Simulation summary

- titanium disilicide (No. 63), randomly distributed substitutional Si on Ti sites, defect-to-lattice-site ratio 12.1:100, corresponding to 36% of the titanium positions: DFT (PBEsol) (remark: the lattice partly rebuilt itself on relaxing; not fully relaxed) minimum interatomic distance r_min for Ti-Ti pairs 3.17 Å, minimum Ti–Si nearest-neighbor distance 2.46 Å, minimum interatomic distance r_min for Si-Si pairs 2.28 Å